Relaxed structures from a DFT study of Si2H6 adsorbed on Ru(10-15) precovered with 2.4 Me-amd per nm²

They can include metastable forms and reference structures, such as a clean host or a free molecule. Learned potentials proposed many of the starting structures, and made any amorphous part.

A slab (C16H42N8Ru100Si2), relaxed in rev-vdW-DF2 with the first 50 atoms held:
168
Lattice="14.2115 0 0 -6.4626 11.9131 0 0 0 25" pbc="T T F"
Ru 7.378 0.919 6
Ru 6.086 3.301 6
Ru 4.793 5.684 6
Ru 3.501 8.067 6
Ru 2.208 10.449 6
Ru 0.273 0.148 6.134
Ru -1.02 2.53 6.134
Ru -2.312 4.913 6.134
Ru -3.605 7.296 6.134
Ru -4.897 9.678 6.134
Ru 4.793 1.058 6.803
Ru 3.501 3.441 6.803
Ru 2.208 5.824 6.803
Ru 0.916 8.206 6.803
Ru -0.377 10.589 6.803
Ru 11.899 0.287 6.937
Ru 10.607 2.67 6.937
Ru 9.314 5.053 6.937
Ru 8.022 7.435 6.937
Ru 6.729 9.818 6.937
Ru 2.208 1.198 7.607
Ru 0.916 3.581 7.607
Ru -0.377 5.963 7.607
Ru -1.669 8.346 7.607
Ru -2.962 10.729 7.607
Ru 9.314 0.427 7.741
Ru 8.022 2.81 7.741
Ru 6.729 5.192 7.741
Ru 5.437 7.575 7.741
Ru 4.144 9.957 7.741
Ru -0.377 1.338 8.411
Ru -1.669 3.72 8.411
Ru -2.962 6.103 8.411
Ru -4.254 8.485 8.411
Ru -5.547 10.868 8.411
Ru 6.729 0.567 8.544
Ru 5.437 2.949 8.544
Ru 4.144 5.332 8.544
Ru 2.852 7.714 8.544
Ru 1.559 10.097 8.544
Ru 11.25 1.477 9.214
Ru 9.957 3.86 9.214
Ru 8.665 6.242 9.214
Ru 7.372 8.625 9.214
Ru 6.08 11.008 9.214
Ru 4.144 0.706 9.348
Ru 2.852 3.089 9.348
Ru 1.559 5.471 9.348
Ru 0.267 7.854 9.348
Ru -1.026 10.237 9.348
Ru 8.66 1.611 10.007
Ru 7.368 4.009 10.013
Ru 6.098 6.405 10.034
Ru 4.798 8.769 10.045
Ru 3.493 11.147 10.018
Ru 1.57 0.842 10.133
Ru 0.271 3.223 10.134
Ru -1.015 5.62 10.127
Ru -2.312 8 10.117
Ru -3.604 10.381 10.124
Ru 6.087 1.758 10.753
Ru 4.786 4.138 10.785
Ru 3.496 6.531 10.761
Ru 2.186 8.901 10.771
Ru 0.9 11.294 10.778
Ru 13.15 0.955 10.934
Ru 11.851 3.37 10.942
Ru 10.595 5.759 10.935
Ru 9.3 8.113 10.931
Ru 8.012 10.509 10.938
Ru 3.488 1.888 11.624
Ru 2.188 4.275 11.627
Ru 0.895 6.657 11.627
Ru -0.405 9.033 11.638
Ru -1.692 11.407 11.641
Ru 10.566 1.129 11.711
Ru 9.245 3.474 11.724
Ru 8.013 5.867 11.715
Ru 6.655 8.253 11.847
Ru 5.322 10.617 11.807
Ru -1.688 6.829 12.335
Ru -2.999 9.165 12.338
Ru -4.217 11.531 12.349
Ru 0.925 2.028 12.372
Ru -0.367 4.437 12.359
Ru 7.927 1.247 12.469
Ru 6.653 3.603 12.477
Ru 5.346 5.968 12.469
Ru 3.989 8.354 12.484
Ru 2.713 10.741 12.475
Ru 8.745 9.314 13.091
Ru 12.507 2.162 13.168
Ru 4.184 3.811 13.212
Ru 11.128 4.594 13.234
Ru 10.056 7.008 13.158
Ru 5.409 1.416 13.278
Ru 2.863 6.153 13.295
Ru 1.514 8.487 13.307
Ru 0.255 10.988 13.315
Ru 7.367 11.659 13.284
H 1.519 2.394 13.947
H -2.48 6.122 13.892
N 5.611 10.704 13.914
H -5.227 11.137 13.89
H 0.207 4.772 13.961
N 6.962 8.67 13.952
H 3.825 11.779 14.244
H 7.067 6.615 14.386
C 6.638 9.958 14.503
Si 0.09 1.601 14.611
Si -1.245 4.009 14.559
H 9.888 2.387 14.739
H -0.955 8.708 14.826
C 4.62 11.28 14.835
C 6.723 7.542 14.87
N 9.936 4.461 14.959
H 5.638 7.46 15.073
N 0.901 7.79 15.145
H 3.35 2.086 15.224
N 9.783 6.765 15.184
N 5.169 1.065 15.272
N 2.627 6.244 15.331
N 0.406 11.403 15.347
H 4.178 10.473 15.44
H 11.515 0.143 15.489
C 9.579 3.139 15.473
H -4.008 8.783 15.516
H 2.044 10.123 15.515
H 8.485 3.043 15.607
H 4.271 4.987 15.596
C -0.427 8.179 15.63
C 9.63 5.525 15.695
H 7.257 7.648 15.827
C 1.598 6.909 15.88
H -1.025 7.289 15.897
C 6.043 0.335 15.978
C 4.077 1.739 15.972
H 0.614 1.829 16.015
H -0.995 4.453 15.982
C 6.851 10.108 16
C -4.242 7.883 16.104
C 1.51 10.855 16.13
C 3.457 5.414 16.201
H 7.852 9.754 16.272
H 6.784 11.16 16.296
H 10.084 2.923 16.434
H 2.221 11.648 16.43
H 4.424 2.618 16.543
H -0.383 8.855 16.504
H 2.885 4.581 16.649
H 6.107 9.534 16.583
H 3.543 1.055 16.655
H 9.076 8.103 16.715
H -3.4 7.698 16.798
H 3.92 6 17.018
H 1.168 10.342 17.046
H 8.214 4.669 17.068
C 9.092 5.333 17.094
C 1.21 6.633 17.312
H 0.661 5.678 17.384
C 6.137 0.482 17.479
H 8.788 6.278 17.553
H 9.838 4.855 17.748
H 0.57 7.421 17.72
H 7.158 0.781 17.764
H 5.445 1.235 17.864
H 2.098 6.547 17.951
H -0.533 11.442 17.989

A slab (C16H42N8Ru100Si2), relaxed in rev-vdW-DF2 with the first 50 atoms held:
168
Lattice="14.2115 0 0 -6.4626 11.9131 0 0 0 25" pbc="T T F"
Ru 7.378 0.919 6
Ru 6.086 3.301 6
Ru 4.793 5.684 6
Ru 3.501 8.067 6
Ru 2.208 10.449 6
Ru 0.273 0.148 6.134
Ru -1.02 2.53 6.134
Ru -2.312 4.913 6.134
Ru -3.605 7.296 6.134
Ru -4.897 9.678 6.134
Ru 4.793 1.058 6.803
Ru 3.501 3.441 6.803
Ru 2.208 5.824 6.803
Ru 0.916 8.206 6.803
Ru -0.377 10.589 6.803
Ru 11.899 0.287 6.937
Ru 10.607 2.67 6.937
Ru 9.314 5.053 6.937
Ru 8.022 7.435 6.937
Ru 6.729 9.818 6.937
Ru 2.208 1.198 7.607
Ru 0.916 3.581 7.607
Ru -0.377 5.963 7.607
Ru -1.669 8.346 7.607
Ru -2.962 10.729 7.607
Ru 9.314 0.427 7.741
Ru 8.022 2.81 7.741
Ru 6.729 5.192 7.741
Ru 5.437 7.575 7.741
Ru 4.144 9.957 7.741
Ru -0.377 1.338 8.411
Ru -1.669 3.72 8.411
Ru -2.962 6.103 8.411
Ru -4.254 8.485 8.411
Ru -5.547 10.868 8.411
Ru 6.729 0.567 8.544
Ru 5.437 2.949 8.544
Ru 4.144 5.332 8.544
Ru 2.852 7.714 8.544
Ru 1.559 10.097 8.544
Ru 11.25 1.477 9.214
Ru 9.957 3.86 9.214
Ru 8.665 6.242 9.214
Ru 7.372 8.625 9.214
Ru 6.08 11.008 9.214
Ru 4.144 0.706 9.348
Ru 2.852 3.089 9.348
Ru 1.559 5.471 9.348
Ru 0.267 7.854 9.348
Ru -1.026 10.237 9.348
Ru 8.66 1.615 10.005
Ru 7.38 4.003 10.022
Ru 6.088 6.383 10.014
Ru 4.787 8.772 10.016
Ru 3.498 11.148 10.027
Ru 1.561 0.851 10.13
Ru 0.272 3.223 10.12
Ru -1.018 5.62 10.128
Ru -2.305 8.002 10.126
Ru -3.607 10.379 10.114
Ru 6.088 1.753 10.777
Ru 4.792 4.151 10.774
Ru 3.502 6.524 10.773
Ru 2.204 8.914 10.774
Ru 0.919 11.29 10.794
Ru 13.176 0.985 10.926
Ru 11.854 3.357 10.924
Ru 10.576 5.764 10.927
Ru 8.009 10.49 10.943
Ru 9.276 8.123 10.953
Ru 3.467 1.889 11.603
Ru 2.185 4.287 11.633
Ru 0.904 6.662 11.635
Ru -0.399 9.03 11.642
Ru -1.711 11.402 11.642
Ru 10.566 1.123 11.738
Ru 9.294 3.483 11.717
Ru 7.998 5.882 11.704
Ru 6.687 8.267 11.725
Ru 5.415 10.642 11.707
Ru 0.899 2.011 12.328
Ru -1.728 6.812 12.323
Ru -2.971 9.154 12.309
Ru -4.285 11.581 12.312
Ru -0.365 4.43 12.385
Ru 7.968 1.245 12.46
Ru 5.359 6.007 12.471
Ru 4.078 8.356 12.461
Ru 6.707 3.614 12.567
Ru 2.785 10.737 12.562
Ru 7.442 11.724 13.136
Ru 5.388 1.403 13.223
Ru 12.587 2.142 13.189
Ru 4.137 3.79 13.221
Ru 11.22 4.641 13.168
Ru 9.981 6.971 13.164
Ru 8.747 9.364 13.192
Ru 2.907 6.18 13.3
Ru 1.527 8.472 13.289
Ru 0.247 10.966 13.259
H 0.247 4.709 13.964
H 5.165 10.395 14.33
H 10.625 5.732 14.398
H 7.06 6.462 14.477
Si -1.271 3.998 14.592
H 8.919 4.474 14.583
N 7.024 3.599 14.696
N 8.678 7.78 14.687
N 3.119 10.738 14.652
H 7.549 11.443 14.847
N 4.891 2.738 14.924
H -2.947 11.021 14.92
H -0.827 8.777 15.006
Si 13.487 1.162 15.148
H 2.945 2.01 15.126
N -4.549 9.706 15.089
C 4.427 10.303 15.139
N 1.024 7.817 15.177
N 0.918 11.233 15.187
H 8.905 2.866 15.319
C 8.35 3.822 15.255
N 2.905 6.478 15.341
C 7.528 7.082 15.258
C 6.074 3.169 15.496
H 4.843 5.741 15.515
H 4.405 9.238 15.451
H 6.779 7.811 15.619
C 9.43 8.531 15.594
C 2.173 10.951 15.568
C -0.309 8.106 15.704
C -3.721 10.736 15.658
H -0.985 11.906 15.664
C 3.774 2.314 15.781
H -0.911 7.181 15.786
H -4.337 11.629 15.848
H 0.491 1.66 15.901
C 1.843 7.057 15.919
H -0.824 4.3 16.006
H 4.789 10.917 15.978
H 7.829 6.43 16.096
C 4.013 6.023 16.176
C -0.08 11.577 16.191
H 12.569 0.776 16.289
H 8.325 4.287 16.254
H 4.038 1.45 16.417
H 3.412 3.13 16.428
H -3.236 10.423 16.598
H -0.274 8.588 16.698
H 6.713 0.485 16.847
H 3.751 5.139 16.785
H -0.362 10.718 16.828
H 4.365 6.82 16.857
H 10.002 6.906 16.852
C 9.861 7.994 16.923
C 6.257 3.149 16.993
C 2.523 10.842 17.035
H -3.404 8.447 17.246
H 3.025 9.882 17.231
H 7.183 2.627 17.271
H 3.225 11.637 17.334
H 6.346 4.181 17.372
C 1.525 6.829 17.377
H 5.419 2.671 17.508
H 0.585 6.261 17.462
H 9.105 8.198 17.699
H 1.642 10.902 17.679
H 2.308 6.262 17.889
H 1.379 7.781 17.91

A slab (C16H42N8Ru100Si2), relaxed in rev-vdW-DF2 with the first 50 atoms held:
168
Lattice="14.2115 0 0 -6.4626 11.9131 0 0 0 25" pbc="T T F"
Ru 7.378 0.919 6
Ru 6.086 3.301 6
Ru 4.793 5.684 6
Ru 3.501 8.067 6
Ru 2.208 10.449 6
Ru 0.273 0.148 6.134
Ru -1.02 2.53 6.134
Ru -2.312 4.913 6.134
Ru -3.605 7.296 6.134
Ru -4.897 9.678 6.134
Ru 4.793 1.058 6.803
Ru 3.501 3.441 6.803
Ru 2.208 5.824 6.803
Ru 0.916 8.206 6.803
Ru -0.377 10.589 6.803
Ru 11.899 0.287 6.937
Ru 10.607 2.67 6.937
Ru 9.314 5.053 6.937
Ru 8.022 7.435 6.937
Ru 6.729 9.818 6.937
Ru 2.208 1.198 7.607
Ru 0.916 3.581 7.607
Ru -0.377 5.963 7.607
Ru -1.669 8.346 7.607
Ru -2.962 10.729 7.607
Ru 9.314 0.427 7.741
Ru 8.022 2.81 7.741
Ru 6.729 5.192 7.741
Ru 5.437 7.575 7.741
Ru 4.144 9.957 7.741
Ru -0.377 1.338 8.411
Ru -1.669 3.72 8.411
Ru -2.962 6.103 8.411
Ru -4.254 8.485 8.411
Ru -5.547 10.868 8.411
Ru 6.729 0.567 8.544
Ru 5.437 2.949 8.544
Ru 4.144 5.332 8.544
Ru 2.852 7.714 8.544
Ru 1.559 10.097 8.544
Ru 11.25 1.477 9.214
Ru 9.957 3.86 9.214
Ru 8.665 6.242 9.214
Ru 7.372 8.625 9.214
Ru 6.08 11.008 9.214
Ru 4.144 0.706 9.348
Ru 2.852 3.089 9.348
Ru 1.559 5.471 9.348
Ru 0.267 7.854 9.348
Ru -1.026 10.237 9.348
Ru 8.665 1.611 10.016
Ru 7.372 3.998 10.02
Ru 6.077 6.381 10.011
Ru 4.793 8.768 10.018
Ru 3.498 11.154 10.028
Ru 1.555 0.846 10.137
Ru 0.273 3.214 10.144
Ru -1.026 5.615 10.124
Ru -2.3 8 10.126
Ru -3.602 10.386 10.129
Ru 6.07 1.764 10.784
Ru 4.795 4.138 10.753
Ru 3.493 6.507 10.789
Ru 2.208 8.918 10.767
Ru 0.901 11.281 10.782
Ru 13.165 0.992 10.931
Ru 11.864 3.358 10.935
Ru 10.585 5.766 10.918
Ru 8.021 10.483 10.945
Ru 9.287 8.139 10.967
Ru 2.19 4.252 11.63
Ru 0.889 6.661 11.632
Ru -0.397 9.04 11.638
Ru -1.683 11.416 11.649
Ru 3.475 1.874 11.651
Ru 9.285 3.518 11.7
Ru 7.985 5.875 11.712
Ru 6.722 8.252 11.696
Ru 10.514 1.119 11.799
Ru 5.373 10.588 11.78
Ru -1.719 6.818 12.322
Ru -2.991 9.147 12.33
Ru -4.275 11.549 12.341
Ru 0.906 1.991 12.353
Ru -0.362 4.446 12.391
Ru 7.895 1.217 12.473
Ru 6.641 3.623 12.474
Ru 5.36 5.975 12.474
Ru 4.046 8.329 12.468
Ru 2.794 10.772 12.545
Ru 9.918 6.945 13.143
Ru 7.375 11.664 13.148
Ru 12.545 2.135 13.242
Ru 11.213 4.681 13.161
Ru 2.888 6.173 13.213
Ru 8.854 9.376 13.205
Ru 5.438 1.454 13.32
Ru 4.132 3.793 13.283
Ru 1.564 8.521 13.287
Ru 0.249 10.888 13.31
N 10.816 1.023 13.897
H 0.242 4.861 13.925
N 5.482 10.81 13.87
C 4.282 11.531 14.221
H 6.532 9.039 14.293
H 9.947 2.876 14.364
H 8.844 1.488 14.595
Si -1.245 4.029 14.564
H 8.654 4.696 14.635
H 4.779 8.916 14.609
C 9.902 1.836 14.709
C 5.668 9.595 14.673
H -6.196 11.668 14.722
H 11.369 4.924 14.837
H -2.149 11.378 14.905
Si -0.339 1.337 15.027
N 8.958 6.737 14.96
N -0.489 10.106 15.078
N 3.927 3.478 15.286
H 2.159 4.583 15.265
N 1.194 8.519 15.291
N 8.934 9.033 15.262
H -2.554 9.699 15.312
N 5.565 1.837 15.36
C 8.492 5.432 15.43
H 7.109 0.446 15.548
H 0.948 1.928 15.544
C -1.829 10.513 15.498
H 7.407 5.447 15.645
C 3.674 11.189 15.577
H 2.925 7.439 15.714
C 8.749 7.796 15.749
H 5.837 9.842 15.738
H 3.506 10.113 15.672
H -4.565 10.943 15.735
H 2.695 11.661 15.698
H 10.175 1.8 15.78
C 0.072 9.098 15.755
C 4.774 2.716 15.991
C 2.903 4.237 15.999
H -0.784 4.325 15.967
C 6.596 1.188 16.168
C 1.95 7.643 16.181
C -5.081 10.113 16.231
H 13.153 0.943 16.303
H 9.039 5.101 16.332
H 1.445 6.674 16.339
H 4.334 11.525 16.403
H 7.343 1.917 16.535
H 3.324 5.122 16.508
H 8.177 10.507 16.629
H -1.87 10.79 16.568
H 2.364 3.616 16.735
H -1.619 8.213 16.724
H 6.175 0.657 17.04
C -0.61 8.569 16.994
H -4.456 9.785 17.08
H 7.372 6.959 17.163
C 8.281 7.579 17.168
H 2.131 8.111 17.167
H -0.07 7.734 17.445
C 4.871 2.855 17.492
H 8.046 8.518 17.677
H 5.912 3.051 17.787
H 9.034 7.035 17.761
H -0.737 9.355 17.755
H 4.253 3.672 17.873
H 4.563 1.926 17.998

A slab (C16H42N8Ru100Si2), relaxed in rev-vdW-DF2 with the first 50 atoms held:
168
Lattice="14.2115 0 0 -6.4626 11.9131 0 0 0 25" pbc="T T F"
Ru 7.378 0.919 6
Ru 6.086 3.301 6
Ru 4.793 5.684 6
Ru 3.501 8.067 6
Ru 2.208 10.449 6
Ru 0.273 0.148 6.134
Ru -1.02 2.53 6.134
Ru -2.312 4.913 6.134
Ru -3.605 7.296 6.134
Ru -4.897 9.678 6.134
Ru 4.793 1.058 6.803
Ru 3.501 3.441 6.803
Ru 2.208 5.824 6.803
Ru 0.916 8.206 6.803
Ru -0.377 10.589 6.803
Ru 11.899 0.287 6.937
Ru 10.607 2.67 6.937
Ru 9.314 5.053 6.937
Ru 8.022 7.435 6.937
Ru 6.729 9.818 6.937
Ru 2.208 1.198 7.607
Ru 0.916 3.581 7.607
Ru -0.377 5.963 7.607
Ru -1.669 8.346 7.607
Ru -2.962 10.729 7.607
Ru 9.314 0.427 7.741
Ru 8.022 2.81 7.741
Ru 6.729 5.192 7.741
Ru 5.437 7.575 7.741
Ru 4.144 9.957 7.741
Ru -0.377 1.338 8.411
Ru -1.669 3.72 8.411
Ru -2.962 6.103 8.411
Ru -4.254 8.485 8.411
Ru -5.547 10.868 8.411
Ru 6.729 0.567 8.544
Ru 5.437 2.949 8.544
Ru 4.144 5.332 8.544
Ru 2.852 7.714 8.544
Ru 1.559 10.097 8.544
Ru 11.25 1.477 9.214
Ru 9.957 3.86 9.214
Ru 8.665 6.242 9.214
Ru 7.372 8.625 9.214
Ru 6.08 11.008 9.214
Ru 4.144 0.706 9.348
Ru 2.852 3.089 9.348
Ru 1.559 5.471 9.348
Ru 0.267 7.854 9.348
Ru -1.026 10.237 9.348
Ru 8.667 1.614 10.008
Ru 7.369 3.998 10.021
Ru 6.079 6.377 10.017
Ru 4.793 8.769 10.022
Ru 3.498 11.156 10.025
Ru 1.556 0.848 10.138
Ru 0.275 3.216 10.147
Ru -1.024 5.617 10.127
Ru -2.303 8 10.129
Ru -3.607 10.38 10.121
Ru 6.074 1.769 10.77
Ru 4.784 4.134 10.763
Ru 3.491 6.507 10.787
Ru 2.201 8.916 10.764
Ru 0.907 11.284 10.783
Ru 13.169 0.995 10.931
Ru 11.864 3.355 10.934
Ru 10.586 5.763 10.915
Ru 8.017 10.491 10.934
Ru 9.289 8.137 10.954
Ru 3.471 1.888 11.647
Ru 2.196 4.262 11.641
Ru 0.895 6.657 11.635
Ru -0.399 9.027 11.643
Ru -1.703 11.415 11.64
Ru 9.284 3.514 11.706
Ru 7.98 5.871 11.727
Ru 6.723 8.253 11.693
Ru 10.515 1.124 11.802
Ru 5.377 10.593 11.771
Ru -1.727 6.821 12.325
Ru -2.984 9.152 12.331
Ru -4.272 11.553 12.334
Ru 0.9 1.985 12.359
Ru -0.365 4.445 12.392
Ru 4.062 8.355 12.449
Ru 7.896 1.25 12.466
Ru 6.622 3.609 12.487
Ru 5.375 5.961 12.465
Ru 2.811 10.774 12.551
Ru 9.915 6.953 13.138
Ru 11.199 4.671 13.157
Ru 8.841 9.373 13.178
Ru 0.284 10.947 13.211
Ru 7.375 11.658 13.15
Ru 5.426 1.39 13.292
Ru 12.545 2.124 13.252
Ru 4.138 3.752 13.313
Ru 2.901 6.219 13.29
Ru 1.529 8.526 13.289
N 10.804 1.021 13.899
H 0.199 4.912 13.924
N 5.491 10.812 13.859
C 4.273 11.519 14.202
H 6.574 9.059 14.301
H 9.935 2.87 14.401
Si -1.247 4.015 14.563
H 4.816 8.918 14.598
H 8.852 1.48 14.678
C 9.911 1.83 14.747
C 5.694 9.604 14.669
H 11.41 4.955 14.823
H -6.273 11.569 14.761
H 8.516 4.936 14.861
H 5.44 6.331 14.983
Si -0.45 1.238 15.078
N 9.137 6.922 15.051
H 2.001 4.432 15.172
N 3.421 6.829 15.22
N -4.914 9.217 15.203
H -4.008 11.102 15.25
N 5.211 1.446 15.328
N 3.704 3.219 15.254
N 1.533 8.166 15.311
H -0.335 9.086 15.426
H 0.219 11.883 15.471
H 3.487 10.079 15.623
C 3.657 11.158 15.552
H 0.802 1.765 15.71
C 8.679 5.674 15.657
H 5.853 9.861 15.733
H 2.677 11.631 15.669
H 10.234 1.794 15.803
C 4.721 6.498 15.805
C 9.191 8.026 15.806
C 4.328 2.248 15.941
C 2.582 3.884 15.923
C 2.543 7.541 15.939
H -0.785 4.306 15.967
C -4.362 10.342 15.961
C 5.943 0.465 16.127
C 0.44 8.714 16.11
H 7.72 5.813 16.191
H 12.951 0.809 16.285
H 1.909 3.159 16.403
H 9.422 5.26 16.363
H 4.702 5.565 16.395
H 5.115 7.314 16.435
H 4.308 11.479 16.39
H -1.181 11.594 16.537
H -3.502 10.027 16.579
H -5.114 10.823 16.614
H 2.915 4.608 16.688
H -0.024 7.943 16.752
H 0.77 9.553 16.752
H 6.507 0.931 16.956
C 9.136 7.905 17.308
C 3.984 2.042 17.398
C 2.661 7.65 17.44
H 3.039 1.478 17.485
H 8.219 7.376 17.607
H 9.984 7.31 17.685
H 3.472 7.034 17.837
H 2.828 8.694 17.752
H 9.141 8.881 17.802
H 4.756 1.482 17.932
H 3.836 3.001 17.911
H 1.723 7.322 17.913

A slab (C16H42N8Ru100Si2), relaxed in rev-vdW-DF2 with the first 50 atoms held:
168
Lattice="14.2115 0 0 -6.4626 11.9131 0 0 0 25" pbc="T T F"
Ru 7.378 0.919 6
Ru 6.086 3.301 6
Ru 4.793 5.684 6
Ru 3.501 8.067 6
Ru 2.208 10.449 6
Ru 0.273 0.148 6.134
Ru -1.02 2.53 6.134
Ru -2.312 4.913 6.134
Ru -3.605 7.296 6.134
Ru -4.897 9.678 6.134
Ru 4.793 1.058 6.803
Ru 3.501 3.441 6.803
Ru 2.208 5.824 6.803
Ru 0.916 8.206 6.803
Ru -0.377 10.589 6.803
Ru 11.899 0.287 6.937
Ru 10.607 2.67 6.937
Ru 9.314 5.053 6.937
Ru 8.022 7.435 6.937
Ru 6.729 9.818 6.937
Ru 2.208 1.198 7.607
Ru 0.916 3.581 7.607
Ru -0.377 5.963 7.607
Ru -1.669 8.346 7.607
Ru -2.962 10.729 7.607
Ru 9.314 0.427 7.741
Ru 8.022 2.81 7.741
Ru 6.729 5.192 7.741
Ru 5.437 7.575 7.741
Ru 4.144 9.957 7.741
Ru -0.377 1.338 8.411
Ru -1.669 3.72 8.411
Ru -2.962 6.103 8.411
Ru -4.254 8.485 8.411
Ru -5.547 10.868 8.411
Ru 6.729 0.567 8.544
Ru 5.437 2.949 8.544
Ru 4.144 5.332 8.544
Ru 2.852 7.714 8.544
Ru 1.559 10.097 8.544
Ru 11.25 1.477 9.214
Ru 9.957 3.86 9.214
Ru 8.665 6.242 9.214
Ru 7.372 8.625 9.214
Ru 6.08 11.008 9.214
Ru 4.144 0.706 9.348
Ru 2.852 3.089 9.348
Ru 1.559 5.471 9.348
Ru 0.267 7.854 9.348
Ru -1.026 10.237 9.348
Ru 8.666 1.61 10.015
Ru 7.372 3.998 10.017
Ru 6.078 6.382 10.009
Ru 4.792 8.767 10.017
Ru 3.491 11.15 10.021
Ru 1.567 0.84 10.13
Ru 0.273 3.228 10.145
Ru -1.03 5.613 10.125
Ru -2.3 7.999 10.125
Ru -3.603 10.383 10.13
Ru 6.072 1.763 10.781
Ru 4.796 4.139 10.755
Ru 3.492 6.51 10.786
Ru 2.205 8.917 10.767
Ru 0.899 11.281 10.783
Ru 13.151 0.981 10.93
Ru 11.869 3.345 10.95
Ru 10.584 5.769 10.916
Ru 9.286 8.138 10.964
Ru 8.015 10.496 10.954
Ru 3.493 1.879 11.647
Ru 2.198 4.258 11.631
Ru 0.885 6.659 11.633
Ru -0.401 9.039 11.639
Ru -1.687 11.416 11.65
Ru 9.282 3.517 11.699
Ru 7.983 5.873 11.711
Ru 6.722 8.253 11.696
Ru 10.509 1.11 11.801
Ru 5.356 10.586 11.781
Ru -1.718 6.819 12.322
Ru -2.994 9.147 12.33
Ru -4.256 11.523 12.339
Ru 0.945 2.016 12.377
Ru -0.379 4.455 12.393
Ru 7.895 1.218 12.472
Ru 6.644 3.623 12.471
Ru 5.363 5.981 12.471
Ru 4.044 8.328 12.466
Ru 2.785 10.77 12.546
Ru 9.906 6.947 13.146
Ru 11.193 4.688 13.157
Ru 2.887 6.172 13.211
Ru 8.844 9.371 13.203
Ru 7.319 11.604 13.175
Ru 5.439 1.458 13.321
Ru 12.492 2.139 13.262
Ru 4.156 3.809 13.287
Ru 1.556 8.517 13.287
Ru 0.241 10.884 13.312
N 10.79 1.017 13.912
H 1.632 2.243 13.918
H 0.174 4.891 13.947
N 5.446 10.786 13.875
C 4.246 11.518 14.225
H 6.471 8.997 14.292
H 9.888 2.859 14.357
Si 0.119 1.54 14.564
H 8.794 1.455 14.564
Si -1.299 4.037 14.579
H 8.629 4.701 14.636
H 4.711 8.896 14.598
C 9.846 1.82 14.7
C 5.611 9.561 14.669
H 11.284 4.921 14.834
H 7.857 11.708 14.773
H -2.156 11.378 14.908
N 8.934 6.742 14.96
N -0.499 10.105 15.081
H 2.131 4.557 15.246
N 3.908 3.467 15.284
N 1.181 8.513 15.291
N 8.899 9.038 15.255
H -2.564 9.702 15.324
N 5.55 1.83 15.368
C 8.46 5.439 15.427
C -1.837 10.515 15.504
H 7.094 0.44 15.563
H 7.373 5.456 15.632
C 3.657 11.188 15.592
H 2.904 7.419 15.71
C 8.713 7.802 15.744
H 5.776 9.796 15.737
H 3.49 10.113 15.7
H -4.606 10.95 15.717
H 2.681 11.662 15.724
H 10.09 1.787 15.777
C 0.061 9.094 15.757
H 0.625 1.729 15.971
C 4.751 2.703 15.994
C 2.866 4.209 15.988
H -0.845 4.351 15.98
C 6.58 1.186 16.179
C 1.93 7.628 16.178
C -5.127 10.125 16.217
H 8.998 5.109 16.335
H 1.419 6.662 16.331
H 4.33 11.532 16.406
H 7.326 1.916 16.544
H 3.268 5.094 16.512
H 8.127 10.523 16.599
H -1.874 10.796 16.573
H 2.323 3.577 16.713
H -1.631 8.213 16.726
C -0.622 8.567 16.996
H 6.158 0.658 17.053
H 7.304 6.985 17.139
H -4.512 9.805 17.076
C 8.225 7.588 17.158
H 2.115 8.091 17.166
H -0.084 7.73 17.447
C 4.832 2.836 17.497
H 8.002 8.529 17.667
H 5.869 3.038 17.804
H 8.96 7.027 17.757
H -0.748 9.352 17.757
H 4.204 3.647 17.875
H 4.527 1.903 17.997
